Simulation summary

## RbScSe₄ (space group P4/nbm, No. 125)
r2SCAN+rVV10 results
minimum Se–Se interatomic distance: 2.40 Å
minimum Sc–Se interatomic distance: 2.85 Å
minimum Rb–Se interatomic distance: 3.49 Å

## TlAg2PbF8 (space group P2/m)
r2SCAN meta-GGA results
minimum Ag–F interatomic distance: 2.19 Å
minimum Tl–F interatomic distance: 2.19 Å
minimum Pb–F interatomic distance: 2.50 Å

## C₁₁H₁₃NO₃S (space group P1̄, No. 2)
r2SCAN+rVV10 results
minimum C–H interatomic distance: 1.08 Å
minimum C–O interatomic distance: 1.22 Å
minimum C–C interatomic distance: 1.38 Å
minimum C–N interatomic distance: 1.41 Å
minimum O–S interatomic distance: 1.44 Å

## CaPd2In5 (space group Immm)
r2SCAN meta-GGA results
minimum Pd–In interatomic distance: 2.65 Å
minimum Ca–Pd interatomic distance: 3.41 Å

## Sr3Pd2Zn9 (space group Immm)
r2SCAN meta-GGA results
minimum Zn–Zn interatomic distance: 2.56 Å
minimum Pd–Zn interatomic distance: 2.60 Å
minimum Sr–Zn interatomic distance: 3.11 Å

## ZrTi3C2Sb2 (space group P3m1)
r2SCAN meta-GGA results
minimum Ti–C interatomic distance: 2.17 Å
minimum Zr–C interatomic distance: 2.30 Å
minimum Ti–Sb interatomic distance: 2.88 Å

## Ba₆AgIn (space group I4/mmm, No. 139)
r2SCAN meta-GGA results
minimum Ba–Ag interatomic distance: 3.59 Å
minimum Ba–In interatomic distance: 3.59 Å
minimum Ba–Ba interatomic distance: 3.93 Å

## Mg2Ir2Ge (space group C2/c)
r2SCAN meta-GGA results
minimum Ir–Ge interatomic distance: 2.39 Å
minimum Mg–Ir interatomic distance: 2.73 Å